According to PBEsol, CeRhIn (space group P-62m) has an ωln of 8.4 meV and a product λ⟨ω²⟩ of EPC constant and mean square phonon frequency of 42 meV².

At the r²SCAN+rVV10 level, NaCu4S4 (space group P-3m1) (wavelength: 633, thickness: 10) shows a color coordinate b* of -12, a CIE 1976 a,b chroma of 12, a flat-surface absorptance averaged over the solar spectrum of 67 %, a T_vis (daylight, 10 nm thick film) of 80 %, an energy width of the hyperbolic regime of 0.68 eV and a 633 nm reflectivity contrast between light polarizations of 11 points.